{"compound": "Y3PtAl3Ge2", "space_group": "P-62m, hexagonal", "method": "r2SCAN", "remark": "metallic, and in good metals electrons carry most of the heat", "electron thermal conductivity k_e at 300 K (WF law) [W m-1 K-1]": 9.5, "B/G ratio": 1.70, "speed of sound (longitudinal) [km/s]": 5.21, "sound velocity v_T (shear mode) [km/s]": 2.99, "mean sound speed [km/s]": 3.32, "θ_D [K]": 365, "minimum lattice contribution to the thermal conductivity [W m-1 K-1]": 0.85}
{"compound": "PdPtAgAl", "space_group": "P4mm, tetragonal", "method": "r2SCAN", "remark": "metallic, and in good metals electrons carry most of the heat", "electron thermal conductivity k_e at 300 K (WF law) [W m-1 K-1]": 180, "B/G ratio": 2.73, "speed of sound (longitudinal) [km/s]": 4.48, "sound velocity v_T (shear mode) [km/s]": 2.22, "mean sound speed [km/s]": 2.49, "θ_D [K]": 300, "minimum lattice contribution to the thermal conductivity [W m-1 K-1]": 0.81}